Simulation summary

Task: estimate the a mean-field microkinetic model on rev-vdW-DF2 (worse than guessing on published processes) result for thermal-mode ALD Rh on Rh(111) (precursor: RhF$_6$, co-reactant: SiH$_4$) (doses: 10 Pa for 2 s then 100 Pa for 10 s, with 5 s purges) (remark: this model missed its lab check; some by-products' volatility is assumed; saturation is unsure, as dense layers rebuild the surface; by-products leave only because the model's crowding weakens their binding; self-limited growth; the outcome rests on a by-product's vapour pressure, which is very unsure).
Answer: net per-cycle Rh growth at 100 °C 7.5 atoms/nm²